Simulation summary

At the r2SCAN meta-GGA level, Ni$_{4}$Ga$_{3}$ [No. 148] shows a Ni 3d partial density of states at the Fermi level per eV per Ni atom of 0.63, a Ga 4s partial density of states at the Fermi level per eV per Ga atom of 0.054 and a Ga 4p partial density of states at the Fermi level per eV per Ga atom of 0.25.

At the r2SCAN meta-GGA level, Ca2Ni2Rh3B4 [Fmmm] shows a Ca 3d partial density of states at the Fermi level per eV per Ca atom of 0.12, a Ni 3d partial density of states at the Fermi level per eV per Ni atom of 0.66, a Rh 4d partial density of states at the Fermi level per eV per Rh atom of 0.31 and a B 2p partial density of states at the Fermi level per eV per B atom of 0.22.

At the r2SCAN meta-GGA level, LaRhAuGa$_{2}$ [No. 129] shows a La 5d partial density of states at the Fermi level per eV per La atom of 1.03, a La 4f partial density of states at the Fermi level per eV per La atom of 0.12, a Rh 4d partial density of states at the Fermi level per eV per Rh atom of 0.67, an Au 5d partial density of states at the Fermi level per eV per Au atom of 0.13, a Ga 4s partial density of states at the Fermi level per eV per Ga atom of 0.061 and a Ga 4p partial density of states at the Fermi level per eV per Ga atom of 0.74.

At the r2SCAN meta-GGA level, Ce$_{6}$Mg$_{23}$C [No. 225] shows a Ce 5d partial density of states at the Fermi level per eV per Ce atom of 1.19, a Ce 4f partial density of states at the Fermi level per eV per Ce atom of 0.43 and a C 2p partial density of states at the Fermi level per eV per C atom of 0.085.

At the r2SCAN meta-GGA level, MnPd$_{2}$Ag [No. 139] shows a Mn 3d partial density of states at the Fermi level per eV per Mn atom of 0.22, a Pd 4d partial density of states at the Fermi level per eV per Pd atom of 0.16 and an Ag 4d partial density of states at the Fermi level per eV per Ag atom of 0.060.

At the r2SCAN meta-GGA level, MnPd$_{4}$Pt$_{2}$ [No. 1] shows a Mn 3d partial density of states at the Fermi level per eV per Mn atom of 0.21, a Pd 4d partial density of states at the Fermi level per eV per Pd atom of 1.25 and a Pt 5d partial density of states at the Fermi level per eV per Pt atom of 1.53.

According to r2SCAN meta-GGA, Hf3Co2Zn [P4/mmm] has a Hf 5d partial density of states at the Fermi level per eV per Hf atom of 0.50, a Co 3d partial density of states at the Fermi level per eV per Co atom of 0.14 and a Zn 3d partial density of states at the Fermi level per eV per Zn atom of 0.010.

According to r2SCAN meta-GGA, YPd$_{8}$Ga$_{4}$ [No. 139] has an Y 4d partial density of states at the Fermi level per eV per Y atom of 0.61, a Pd 4d partial density of states at the Fermi level per eV per Pd atom of 0.28, a Ga 4s partial density of states at the Fermi level per eV per Ga atom of 0.050 and a Ga 4p partial density of states at the Fermi level per eV per Ga atom of 0.44.

According to r2SCAN meta-GGA, Ca$_{2}$Ir$_{4}$GaSi$_{3}$ [No. 115] has a Ca 3d partial density of states at the Fermi level per eV per Ca atom of 0.28, an Ir 5d partial density of states at the Fermi level per eV per Ir atom of 0.34, a Ga 4s partial density of states at the Fermi level per eV per Ga atom of 0.057, a Ga 4p partial density of states at the Fermi level per eV per Ga atom of 0.34 and a Si 3p partial density of states at the Fermi level per eV per Si atom of 0.29.

According to r2SCAN meta-GGA, BaCeZn2Si2 [P-3m1] has a Ba 5d partial density of states at the Fermi level per eV per Ba atom of 1.25, a Ce 5d partial density of states at the Fermi level per eV per Ce atom of 1.15, a Ce 4f partial density of states at the Fermi level per eV per Ce atom of 0.55, a Zn 3d partial density of states at the Fermi level per eV per Zn atom of 0.010 and a Si 3p partial density of states at the Fermi level per eV per Si atom of 0.14.

According to r2SCAN meta-GGA, BaSr3Pd8 [R3m] has a Ba 5d partial density of states at the Fermi level per eV per Ba atom of 0.28, a Sr 4d partial density of states at the Fermi level per eV per Sr atom of 0.17 and a Pd 4d partial density of states at the Fermi level per eV per Pd atom of 0.16.

According to r2SCAN meta-GGA, Ni$_{2}$PdZn$_{8}$ [No. 12] has a Ni 3d partial density of states at the Fermi level per eV per Ni atom of 0.34, a Pd 4d partial density of states at the Fermi level per eV per Pd atom of 0.12 and a Zn 3d partial density of states at the Fermi level per eV per Zn atom of 0.006.